First-principles data

DFT-PBEsol gives BaIr2Mg2 (#123) a density of 8.72 g/cm³ and a states at Fermi level of 0.77 per eV per atom.
r²SCAN+rVV10 gives P4O6S4 (R3c) a density of 2.13 g/cm³, an energy above competing phases of 35 meV/atom and a cohesive energy of 4.46 eV/atom.